orthorhombic In2GaPAs2 (Imm2) by PBEsol -> calculated gap between the highest occupied and lowest unoccupied levels 0.000 eV
TiVO3 (R3c) by AM05 (remark: not the ground state; doubtful: the moment doesn't fit the electron count, so bands are partly filled on this k-mesh) -> calculated gap between the highest occupied and lowest unoccupied levels 0.000 eV
orthorhombic RuGeS (Pmn21), neutral native S interstitial, 24-atom cell by rev-vdW-DF2 -> calculated gap between the highest occupied and lowest unoccupied levels 0.082 eV
monoclinic HfSnS2Se2 (Cm), Cl-for-Se substitution (site 3 of 3), 25% Cl by PBEsol -> calculated gap between the highest occupied and lowest unoccupied levels 0.000 eV
rhombohedral MgZnO2 (R-3m), neutral Zn monovacancy, under +2.4% of biaxial strain in the (0001) plane ({111} on the underlying cubic axes), 28-atom cell by PBE0 -> calculated gap between the highest occupied and lowest unoccupied levels 0.000 eV, M_tot per cell 2 μB, max. atomic spin moment ms 0.184 μB
monoclinic SiGe (C2/c), neutral Ge monovacancy, 32-atom cell by revTPSS -> calculated gap between the highest occupied and lowest unoccupied levels 0.000 eV
B1 ScN, neutral F interstitial defect, 32-atom cell by AM05 -> calculated gap between the highest occupied and lowest unoccupied levels 0.000 eV
Mg2HgS2Se (P3m1), Sb substituting for Se, 1 in 4 by HSE06 -> calculated gap between the highest occupied and lowest unoccupied levels 0.000 eV
triclinic In3As2Sb (P1), neutral In monovacancy (site 1 of 6), 24-atom cell by r2SCAN -> calculated gap between the highest occupied and lowest unoccupied levels 0.000 eV
WSSe, neutral W monovacancy in a sheet, 36-atom cell by HSE06@PBE -> calculated gap between the highest occupied and lowest unoccupied levels 0.780 eV
monoclinic KFeSe2 (C2/c), Ni-for-Fe substitution, 1 in 8 by PBEsol -> calculated gap between the highest occupied and lowest unoccupied levels 0.135 eV
monoclinic In2Al2SbPAs2 (Pm) by PBE -> calculated gap between the highest occupied and lowest unoccupied levels 0.104 eV
löllingite (FeAs2), neutral Fe monovacancy, 24-atom cell by PBE -> calculated gap between the highest occupied and lowest unoccupied levels 0.060 eV
α-Mn2O3 (Ia-3), neutral Cu interstitial defect, 40-atom cell by BLYP -> calculated gap between the highest occupied and lowest unoccupied levels 0.000 eV
Ca2SrMgSi2 (P21/c), La substituting for Ca (8-fold site), 1 in 8 by PW91 -> calculated gap between the highest occupied and lowest unoccupied levels 0.000 eV
SbInSe2Te (R3m), neutral Se-on-Sb antisite, 35-atom cell by LDA -> calculated gap between the highest occupied and lowest unoccupied levels 0.000 eV
trigonal InGa3S4 (P3m1), neutral In monovacancy, 32-atom cell by HSE06 -> calculated gap between the highest occupied and lowest unoccupied levels 0.000 eV, max. atomic spin moment ms 0.231 μB
cubic Ge3N4 (I-43d), neutral native N interstitial, 28-atom cell by PBE0 -> calculated gap between the highest occupied and lowest unoccupied levels 2.405 eV, M_tot per cell 1 μB, max. atomic spin moment ms 0.352 μB
orthorhombic Mg2HgZnO4 (Amm2), neutral Mg monovacancy, 32-atom cell by r2SCAN (remark: doubtful: the k-points may have missed a band edge, or a crossing of bands) -> calculated gap between the highest occupied and lowest unoccupied levels 0.028 eV
trigonal Ag5HgSbO6 (P-31c) by PBE -> calculated gap between the highest occupied and lowest unoccupied levels 0.000 eV
rhombohedral C (R-3m), O at a substitutional site (site 2 of 2), 1 in 64 by optB86b-vdW (remark: doubtful: the k-points may have missed a band edge, or a crossing of bands) -> calculated gap between the highest occupied and lowest unoccupied levels 0.169 eV
Ge7Si (P3m1), In substituting for Ge (site 2 of 7), 1 in 28 by r2SCAN -> calculated gap between the highest occupied and lowest unoccupied levels 0.000 eV
monoclinic WMoS2Se2 (Pm), N-for-S substitution (site 3 of 4), 12.5% N by HSE06 (remark: doubtful: the step to a band edge, which was taken from another method's bands, may not hold here) -> calculated gap between the highest occupied and lowest unoccupied levels 0.000 eV
rhombohedral Cd3Hg2Zn2Te7 (R3m), Sb-for-Te substitution (site 3 of 7), 14.3% Sb by PBE+D3 -> calculated gap between the highest occupied and lowest unoccupied levels 0.000 eV